DFT results

compound & symmetry & functional & result \\
\hline
BaNiIrCu & R3m, rhombohedral & DFT (r2SCAN) & resistivity times mean free path along worst axis 125 ×10⁻¹⁶ Ω m² \\
Ca$_2$Y$_3$S$_6$ & C2/m, monoclinic & DFT (r2SCAN) & resistivity times mean free path along worst axis 40.5 ×10⁻¹⁶ Ω m² \\
Eu2P3N7 & P-421m & DFT (r2SCAN) & resistivity times mean free path along worst axis 259 ×10⁻¹⁶ Ω m²; spin polarisation of current 100 % \\
TaPd$_6$Cu$_5$ & Cmmm, orthorhombic & DFT (r2SCAN) & resistivity times mean free path along worst axis 24.9 ×10⁻¹⁶ Ω m² \\
Rh$_4$AgGa$_5$ & P4/mmm, tetragonal & DFT (r2SCAN) & resistivity times mean free path along worst axis 19.8 ×10⁻¹⁶ Ω m² \\
Ag$_4$BiF$_{10}$ & I4/m, tetragonal & DFT (r2SCAN) & resistivity times mean free path along worst axis 160 ×10⁻¹⁶ Ω m²; spin polarisation of current -100 % \\
Sr$_2$ZnGa$_2$ & C2/m, monoclinic & DFT (r2SCAN) & resistivity times mean free path along worst axis 37.2 ×10⁻¹⁶ Ω m² \\
Ba$_2$PdPt$_3$Zn$_4$ & P-4m2, tetragonal & DFT (r2SCAN) & resistivity times mean free path along worst axis 53.4 ×10⁻¹⁶ Ω m² \\
Nb$_2$V$_3$Rh & P6$_3$/mmc, hexagonal & DFT (r2SCAN) & resistivity times mean free path along worst axis 20.9 ×10⁻¹⁶ Ω m² \\
LaAuAl$_4$ & Cmcm, orthorhombic & DFT (r2SCAN) & resistivity times mean free path along worst axis 27.1 ×10⁻¹⁶ Ω m² \\
Ti3Cu4Ge4 & Immm & DFT (r2SCAN) & resistivity times mean free path along worst axis 29.8 ×10⁻¹⁶ Ω m²; spin polarisation of current -21 % \\
NiIrVS$_4$ & Imma, orthorhombic & DFT (r2SCAN) & resistivity times mean free path along worst axis 30.7 ×10⁻¹⁶ Ω m²; spin polarisation of current 28 % \\
Pr$_2$Co$_3$Ge$_5$ & Ibam, orthorhombic & DFT (r2SCAN) & resistivity times mean free path along worst axis 24.5 ×10⁻¹⁶ Ω m²; spin polarisation of current 23 % \\
ScMg2Cu & I4/mmm & DFT (r2SCAN) & resistivity times mean free path along worst axis 11.5 ×10⁻¹⁶ Ω m² \\
Sr₂ZnGeSi₂ & P6₃/mmc, hexagonal & DFT (r2SCAN) & resistivity times mean free path along worst axis 140 ×10⁻¹⁶ Ω m² \\
La$_3$SbS$_2$ & Immm, orthorhombic & r2SCAN+rVV10 & resistivity times mean free path along worst axis 20.0 ×10⁻¹⁶ Ω m² \\